{"formula": "SiOCH model surface of methylated a-SiO2 (2.8 Si-CH3/nm², 1.4 OH/nm²)", "case": "reaction Ru(tmm)(CO)3 → Ru(tmm)(CO)2* + CO (Ru(tmm)(CO)3 = tricarbonyl(trimethylenemethane)ruthenium) at a full inhibitor layer of bis(dimethylamino)dimethylsilane (bound by SiMe2(NMe2)2 + H* → SiC4H12N* + C2H7N; 0.7 per nm²), 10 Pa gas pressure, 1.45 nm² cell", "xc": "transition-state theory on rev-vdW-DF2//r2SCAN+rVV10", "remark": "not checked against measurements; from a constrained structure, not a true saddle; one patch of a glass that a learned potential made; the constraint may raise the top; the slab may have a lower form; with estimated vibrations", "lg(r_net / s⁻¹) per site, competing pathways excluded, T = 150 °C": -28.4, "lg(r_net / s⁻¹) per site, competing pathways excluded, T = 250 °C": -23.1, "lg(r_net / s⁻¹) per site, competing pathways excluded, T = 350 °C": -19.4}